Ta8SbSe in P42/mmc
functional: r2SCAN
magnetic moment: 0.00 μB per atom

Sc$_{4}$LiNa$_{2}$RbO$_{8}$ in R$\bar{3}$m
functional: HSE06
magnetic moment: 0.00 μB per atom

PdBaAs in P6$_{3}$/mmc
functional: r2SCAN
magnetic moment: 0.00 μB per atom

Sc2Ti3CN4 in Cmcm
functional: r2SCAN
magnetic moment: 0.00 μB per atom

gallium orthovanadate in Cmcm
functional: HSEsol
magnetic moment: 0.00 μB per atom

ZrSi2 in Cmcm
functional: r2SCAN
magnetic moment: 0.00 μB per atom

AlZnPt$_{5}$Ir in P4/mmm
functional: r2SCAN
magnetic moment: 0.00 μB per atom

BiAuTe3Cl in P-3m1
functional: r2SCAN+D4
magnetic moment: 0.00 μB per atom

Sc$_{4}$P$_{3}$ in I4/mmm
functional: r2SCAN
magnetic moment: 0.00 μB per atom

Al$_{7}$La$_{7}$BaLi$_{16}$SiO$_{32}$ in I$\bar{4}$
functional: HSE06
magnetic moment: 0.00 μB per atom

Ba2La(CO3)3F in P21/m
functional: r2SCAN
magnetic moment: 0.00 μB per atom

BaTeSe in Cc
functional: r2SCAN+rVV10
magnetic moment: 0.00 μB per atom

barium aluminum niobate in Pmc2$_{1}$
functional: r2SCAN
magnetic moment: 0.00 μB per atom

CdBaTe$_{2}$ in Pnma
functional: r2SCAN
magnetic moment: 0.00 μB per atom

CaSnO3 in R-3
functional: HSE06
magnetic moment: 0.00 μB per atom

ThHfN2Te in Pmmm
functional: r2SCAN
magnetic moment: 0.00 μB per atom